* Sb6S4Te5 [Cm]: r2SCAN+D3(BJ) cell volume per atom 29.2 Å³ per atom
* ordered W0.875Mo0.125 [Im-3m], neutral vacancy on the W sublattice (V_{W}) (next to 8 W), periodic cell with 32 atoms: DFT-r2SCAN mean density of states in a window of roughly ±0.4 eV centred on EF 0.445 states/eV per atom
* wurtzite-derived Mg2PN3, substitutional Re impurity at the Mg site (Re_{Mg}), substitution level 1/16: N12 (remark: doubtful: differences from other cells or methods may come from unequal k-meshes, smearings or other settings) largest single-site spin moment (m_max) 1.787 Bohr magnetons
* Sc2InAl3N6 [P-3m1], substitutional Ge impurity at the Al site (Ge_{Al}) (site 2 of 2), substitution level 1/12: DFT-HSE06 computed maximum gap around the Fermi energy 2.072 eV, computed E_gap (HOMO-LUMO) 0.000 eV
* Fe2Co2Ge [R-3m], (0001) surface, 4.1 Å film: DFT-HSE06 computed Eg 0.00 eV
* Ta2Au [Fmmm]: DFT-PBEsol ΔEf -0.13 eV per atom
* ScGa2CrO6 [R3]: DFT-r2SCAN incompressibility 212 GPa
* RbAg2Cl3 [Immm], (010)-oriented surface, 8.2-Å-thick slab: r2SCAN+D3(BJ) ionization potential 5.83 eV
* MnRhTe [F-43m], (110)-oriented surface, 8.6-Å-thick slab: DFT-r2SCAN work function 4.49 eV
* ordered Hf0.5Ti0.5NiCuGa [P-4m2], neutral Ga-on-Ti antisite defect (Ga_{Ti}), periodic cell with 32 atoms: DFT-HSE06 mean density of states in a window of roughly ±0.4 eV centred on EF 0.298 states/eV per atom
* ZrPd5As [P4/mmm]: DFT-r2SCAN mean density of states in a window of roughly ±0.4 eV centred on EF 0.352 states/eV per atom
* ordered Si0.75Ge0.25C [Amm2]: PET-OMat-S (machine-learned potential) incompressibility 184 GPa
* ordered W0.5Mo0.5S1.5Te0.5 [Pm]: rev-vdW-DF2 mh* (harmonic average over directions) 1.004 m₀
* Ca2VMnO7 [Cm], neutral vacancy on the O sublattice (v_{O}) (site 3 of 5), periodic cell with 33 atoms: DFT-r2SCAN net spin magnetic moment per cell 8 Bohr magnetons, largest single-site spin moment (m_max) 2.364 Bohr magnetons
* CsPb2Cl5 [Immm]: PET-OMAD-S+D3(BJ) (machine-learned potential) frequency of the lowest Γ-point optical mode (negative values denote imaginary frequencies) 36.73 cm^-1
* Ba3In2Ge2 [Immm], (010) surface, 10.1 Å film: r2SCAN+SOC mean density of states in a window of roughly ±0.2 eV centred on EF 0.623 states/eV per atom